| formula | symmetry | method | photon-energy span of the hyperbolic band [eV] | C* | CIE L* | color coordinate a* | CIE 1976 colour parameter b* | lowest of the three principal plasma energies [eV] |
|---|---|---|---|---|---|---|---|---|
| rhombohedral Li2Pr2Cu15 | R-3m | r2SCAN | 0.00 | 6 | 83.1 | 1 | 6 | 3.04 |
| cubic V2WMo | Fm-3m | r2SCAN | 0.00 | 1 | 80.7 | -1 | 1 | 7.75 |
| La2In3Sn3 | P4mm | r2SCAN | 0.00 | 4 | 87 | 0.00 | 4 | 3.56 |
| orthorhombic Pu2Si3 | Cmcm | r2SCAN | 0.00 | 5 | 76.6 | -1 | 5 | 0.37 |
| Heusler Fe2TiAl | - | r2SCAN | 0.00 | 3 | 79 | -2 | -1 | 2.98 |
| tetragonal Sn5SbTe4 | I4/mmm | r2SCAN+rVV10 | 0.00 | 4 | 88.6 | 4 | 0.0 | 2.49 |
| Hf4ZrN4 | I4/m | r2SCAN | 0.00 | 7 | 83 | -3 | 6 | 4.09 |
| tetragonal Ti2NbSn | P42/mmc | r2SCAN | 0.00 | 4 | 78 | 2 | 3 | 3.22 |
| Y4BiTe3 | I4/mmm | r2SCAN+D4 | 0.00 | 10 | 53 | -3 | -10 | 4.15 |
| Zr2CuSb3 | P21/m | r2SCAN+rVV10 | 0.00 | 1 | 74 | 1 | 0.0 | 1.61 |
| Ta4Tc | I4/m | r2SCAN | 0.00 | 2 | 77.8 | 2 | 1 | 5.25 |
| monoclinic ZrTa3N6 | P21/m | r2SCAN | 0.00 | 7 | 63 | -1 | -7 | 1.30 |
| Sc3Co2Ge3 | Cmcm | r2SCAN | 0.00 | 4 | 73 | 3 | 2 | 1.07 |
| orthorhombic LaSc2S4 | Pnma | r2SCAN | 0.00 | 10 | 49.4 | 1 | -10 | 1.01 |
| cubic WFe | Pm-3m | r2SCAN | 0.00 | 6 | 75 | 5 | -3 | 4.54 |
| Zr5Si3N | P63/mcm | r2SCAN | 0.00 | 1 | 75 | 1 | 0.0 | 2.21 |
| orthorhombic SrLaCuSi3 | Fmmm | r2SCAN | 0.00 | 5 | 72 | -5 | 1 | 2.08 |
| tetragonal ZrTi3As2 | I4mm | r2SCAN+rVV10 | 0.00 | 5 | 76 | 2 | 4 | 2.10 |
| Nb7B4C4 | Immm | r2SCAN | 0.00 | 3 | 80.2 | -2 | 3 | 1.91 |
| hexagonal Zr5Sn4 | P63/mcm | r2SCAN+rVV10 | 0.00 | 5 | 74 | 4 | 3 | 2.31 |
| rhombohedral In3Te | R-3m | r2SCAN+rVV10 | 0.00 | 1 | 87 | -1 | 0.0 | 6.07 |
| monoclinic Nb2Te | C2/m | r2SCAN | 0.00 | 3 | 78 | 1 | 3 | 2.39 |
| hexagonal MgAg6Sn | P-6m2 | r2SCAN | 0.00 | 11 | 91 | -6 | 8.9 | 6.62 |
| Sc2In2S | R-3m | r2SCAN | 0.00 | 8 | 78 | -1 | 8 | 3.25 |